DFT results

OFR2 gives L12 VRh3 (uniaxial strain ∥ [111]: +0.75%) a N(E) within ~0.2 eV of E_F of 0.578 states/eV per atom, an average Fermi velocity of 4.920 10⁵ m/s, an energy relative to the unstrained structure of 1.136 meV per atom and an axial stress under uniaxial loading (tensile positive) of 3.783 GPa.